the gas-phase dissociation CuCp(OH2) → Cu(OH2) + Cp | r²SCAN-D4//ωB97X-D3(BJ) (remark: not checked against measurements) | bond dissociation energy at 0 K: 2.93 eV
product complex of the gas-phase reaction Si(CH3)2(N(CH3)2)2 + Si(NH2)(OSiH3)3 → Si(CH3)2(N(CH3)2)(NHSi(OSiH3)3) + HN(CH3)2, singlet; second reactant: a molecular model of an amino group on oxide; surface modeled: silicon oxynitride | r²SCAN-D4//ωB97X-D3(BJ) (remark: not checked against measurements) | 298 K enthalpy referenced to the isolated reactants: -60.5 kJ/mol